Calculated properties

formula, space group, method, result
Bi₂GaIn, "I-42d, #122", r²SCAN+rVV10, formation energy -0.01 eV per atom
AlSbO₃, "Pcca, #54", hybrid DFT (HSE06), calculated band gap Eg 3.12 eV